Compound, Symmetry, Theory, Shear modulus G [GPa], E [GPa]
CaLa₂B₁₀O₁₉, "C2, #5", r²SCAN, 59, 152